DFT results

## T-gadolinium orthotantalate, (001)-oriented surface
band alignment (HSE06, as a correction to r2SCAN) results
conduction-band discontinuity ΔEC relative to cubic SiC at the HSE06 level: 2.01 eV
HSE06 valence band offset (hole barrier) from cubic SiC: 1.94 eV
lower of the HSE06 electron and hole injection barriers from cubic SiC at the lowest-energy surface: 1.94 eV

## fergusonite gadolinium orthoniobate, (010)-oriented surface
band alignment (HSE06, as a correction to r2SCAN) results
conduction-band discontinuity ΔEC relative to cubic SiC at the HSE06 level: 1.28 eV
HSE06 valence band offset (hole barrier) from cubic SiC: 1.74 eV
lower of the HSE06 electron and hole injection barriers from cubic SiC at the lowest-energy surface: 1.28 eV